Computed values

r²SCAN+U gives NiCuTl2F6 (P4/mmm) a highest spin moment in any atom-centred sphere of 1.74 Bohr magnetons.